{"compound": "Pb4SnSe4Te", "space_group": "R3m", "system": "(0001) biaxial strain, ε = -2.25%", "method": "LDA", "volume [A^3/atom]": 28.1}